First-principles data

Task: estimate the HSE06 result for WRuSiGe3 [Amm2, No. 38].
Answer: near-Fermi-level density of states (DOS, window half-width ≈ 0.2 eV) 0.496 states/eV per atom